La₃P₂S (space group P3̄m1, No. 164) | WC | density of states within about 0.2 eV of the Fermi energy: 0.307 states/eV per atom
Au₃Sn₂Sb, (110)-oriented slab, thickness t ≈ 13 Å (ordered-cell indices), In substitution at the outermost Sn sites | DFT-PBEsol | mean nearest-neighbour distance: 2.727 angstrom | thickness between the outermost atoms: 11.07 angstrom | shortest interatomic distance between a substituted site and the remainder of the film: 2.681 angstrom
ZrPdSi (space group Pnma), V substituting for Zr, 1 in 8 | r2SCAN+D3(BJ) | energy of substitution: 1.87 eV
MoVSe₄ (space group Pmma, No. 51), neutral molybdenum vacancy, cell size N_atoms = 24 | TM | density of states within about 0.4 eV of the Fermi energy: 0.498 states/eV per atom | degree of spin polarisation around EF: -7.67 % | total magnetization of the cell: 1.324 μB | maximum local spin moment: 0.631 μB
B2 cobalt monosilicide, zinc atom occupying a cobalt lattice site, doped with 6.25% zinc | mTASK | density of states within about 0.4 eV of the Fermi energy: 0.497 states/eV per atom | degree of spin polarisation around EF: -64.14 % | total magnetization of the cell: 10.8 μB | maximum local spin moment: 0.855 μB
YScO3 (space group R3) | r2SCANh | computed width of the largest electronic gap close to EF: 5.803 eV | computed gap between the highest occupied and lowest unoccupied levels: 5.803 eV; vs experimental value: YScO3 (phase not stated): band gap 5.8 eV (film, co-sputtered on Ge)
Ba2PdPH (space group P21/m), (100) surface, 13.0 Å film | hybrid DFT (HSE06) | electron affinity: 1.15 eV
Y9Al3SO2 (space group P-3m1) | hybrid DFT (HSE06) | density of states within about 0.4 eV of the Fermi energy: 0.541 states/eV per atom | enthalpy of mixing ΔH_mix from the Pm3̄m end members Y₃AlO and Y₃AlS: 8.656 meV/atom
TiVMn2S8 (space group P-1) | hybrid DFT (HSE06) | density of states within about 0.4 eV of the Fermi energy: 0.090 states/eV per atom | degree of spin polarisation around EF: 83.58 % | maximum local spin moment: 3.407 μB
Ge₃Se₂Te (space group P3m1, No. 156), phosphorus atom occupying a selenium lattice site (site 2 of 2), 1 in every 8 substituted | hybrid DFT (HSE06) (remark: doubtful: it includes the strain energy of another functional's geometry) | energy of substitution: 1.06 eV
TiV₄Pt₅ (space group P4/mmm, No. 123) | r2SCAN+SOC (remark: doubtful: it includes the strain energy of another functional's geometry) | formation enthalpy: -0.67 eV atom⁻¹
Sr₂Rh₃Sb₄(001) (space group Fmmm, No. 69), 13.3 Å thick film | HSEsol | density of states within about 0.2 eV of the Fermi energy: 0.479 states/eV per atom
SrPt₃Si₂(101̄0) (space group P6₃/mmc, No. 194), 7.2 Å thick film | hybrid DFT (HSE06) (remark: doubtful: it includes the strain energy of another functional's geometry) | surface energy: 1.49 J m⁻²
Fe₃Ni(0001) (space group R3̄m, No. 166), 5.7 Å thick film | DFT (r2SCAN) | E_vac − EF: 4.00 eV
Sr₂CuSi(112̄0) (space group R3m, No. 160), 8.3 Å thick film | DFT (r2SCAN) | E_vac − EF: 2.76 eV
Rb₂KRhCl₆ (space group P3̄m1, No. 164) | r2SCAN+rVV10+SOC (remark: doubtful) | electron effective mass m*: 1.41 m_e
ordered CdS₀.₂₅Se₀.₇₅ (space group Pm, No. 6), neutral selenium vacancy (site 6 of 6), 32-atom cell, μi = μi(pure element) | DFT (LDA) (remark: doubtful: it includes the strain energy of another functional's geometry) | E_form: 3.15 eV
NbVMo2 (space group Fm-3m), (110) surface, 4.4 Å film | PET-MAD-S 1.6 (machine-learned potential) | surface energy: 2.56 J m⁻²
Sr₂Zr₂Sb₂OF₂ (space group I4/mmm, No. 139) | HSE12s | density of states within about 0.4 eV of the Fermi energy: 0.237 states/eV per atom
BaCa3Zn2N2Sb2 (space group Pm) | DFT (r2SCAN) | reciprocal of the direction-averaged inverse hole effective mass: 0.221 m_e | enthalpy of mixing ΔH_mix from the P21/m end members Ca₂ZnNSb and Ba₂ZnNSb: 12.02 meV/atom
Ga₂AlInTe₂S₂ (space group Cm, No. 8) | rev-vdW-DF2 | a: 6.831 angstrom | length of lattice vector b: 3.951 angstrom | c: 16.23 angstrom | mass per unit volume: 4.555 g cm⁻³ | mean nearest-neighbour distance: 2.547 angstrom | mean separation ⟨d⟩ between tellurium and its 3 closest neighbors: 2.647 angstrom
Hf₂SnS₄Se₂ (space group Cm, No. 8) | HSE06+D3 | computed Eg (direct): 2.105 eV
AgCu4Al3 (space group P3m1) | SevenNet-0 (machine-learned potential) | incompressibility: 110 GPa
beta1-Cu3Al (space group Fm-3m), Si substituting for Al, 1 in 8 | hybrid DFT (HSE06) (remark: doubtful) | energy of substitution: 0.60 eV
In₂Ga₃As₄Sb (space group F222, No. 22), magnesium atom occupying an indium lattice site, 1 in every 6 substituted | BEEF-vdW | energy of substitution: -0.37 eV
La8Ge3AsTe4 (space group R-3m) | SOGGA | density of states within about 0.4 eV of the Fermi energy: 0.289 states/eV per atom
Rh₂CuAl₈ (space group C2/m, No. 12), germanium atom occupying an aluminum lattice site (13-fold site), 1 in every 24 substituted | DFT-PBEsol | energy of substitution: 0.33 eV
WO2 (space group Fm-3m), (110) surface, 5.2 Å film | DFT (r2SCAN) | E_vac − EF: 4.16 eV; vs experimental value: WO2 (P21/c): work function 4.95 eV
VCr₂(001) (space group I4/mmm, No. 139), 17.2 Å thick film | DFT-PBEsol | mean nearest-neighbour distance: 2.450 angstrom | slab thickness between the outermost nuclei: 15.69 angstrom | closest atom–atom distance: 2.440 angstrom
BaSrPtSi(112̄0) (space group R3m, No. 160), 4.3 Å thick film | hybrid DFT (HSE06) (remark: doubtful: it includes the strain energy of another functional's geometry) | surface energy: 0.59 J m⁻²
C15 NbCo₂, magnesium atom occupying a cobalt lattice site, 1 in every 16 substituted | vdW-DF3-opt2 | density of states within about 0.4 eV of the Fermi energy: 1.461 states/eV per atom
Ni₃AuO (space group Pm3̄m, No. 221) | r2SCAN+rVV10 | density of states within about 0.4 eV of the Fermi energy: 1.231 states/eV per atom